Pb₃SeTe₂ [P3̄m1] was studied in GGA-PBEsol, where its cell parameter a equals 4.476 angstrom, its length of lattice vector c equals 10.95 angstrom, its density ρ equals 8.353 g/cm3 and its average nearest-neighbor distance equals 3.141 angstrom.